First-principles data

r²SCAN predicts that ZnAl₂(SeO₃)₄ (space group Pc) has an average net Bader charge per Zn atom of 1.40 e, an average net Bader charge per Al atom of 2.61 e, an average net Bader charge per Se atom of 2.15 e and an average net Bader charge per O atom of -1.27 e.

r²SCAN predicts that Ti₃IrPtIn₃ (space group P6̄) has an average net Bader charge per Ti atom of 1.39 e, an average net Bader charge per Ir atom of -1.83 e, an average net Bader charge per Pt atom of -1.66 e and an average net Bader charge per In atom of -0.23 e.

r2SCAN+rVV10 gives Na₃In₃USe₈ (space group R3̄m) an average net Bader charge per Na atom of 0.86 e, an average net Bader charge per In atom of 1.27 e, an average net Bader charge per U atom of 2.00 e and an average net Bader charge per Se atom of -1.05 e.

r²SCAN predicts that CePdIn (space group P6̄2m) has an average net Bader charge per Ce atom of 1.41 e, an average net Bader charge per Pd atom of -1.23 e and an average net Bader charge per In atom of -0.18 e.